First-principles data

1. O13V6 (No. 8): r2SCAN+U B0 171 GPa
2. Cu3BS4 (I-42m): r2SCAN+rVV10 mass density 4.42 g cm⁻³, decomposition energy (negative if stable) -17 meV per atom, cohesion energy 4.27 eV/atom, N(EF) 0.58 per eV per atom
3. Al2O6Sr3 (No. 139): HSE06 volume per atom 12.8 Å³ per atom
4. CaCoLaNbO6 (No. 7): HSE06 formation enthalpy -2.88 eV/atom
5. B32 InLi: r2SCAN, with independent particles Im(ñ) of the film at 193 nm 1.79, real part of the film's complex refractive index at 193 nm 0.29, thickness giving an optical density (OD) of 3 at a wavelength of 193 nm 68 nm
6. BiPtSe (No. 198): r²SCAN modulus of elasticity in shear 36 GPa, Young's modulus E 97 GPa
7. Tl2Cu2ZrTe4 (C222): strained cells' stresses (r2SCAN+rVV10) longitudinal elastic modulus (AMSET input) 51 GPa
8. Ta2Sb4O11 (P-1): r²SCAN modulus of elasticity in shear 39 GPa, Young's modulus E 95 GPa